vdW-DF3-opt1 run on rutile GeO2 finished: calculated widest gap near the Fermi level = 1.738 eV, calculated gap between filled and empty levels = 1.738 eV; vs experimental value: band gap 4.6 eV (rutile)
PBEsol run on tetragonal Rb2Hg2SnI4 in I4/mmm finished: volume = 38.2 Å³/atom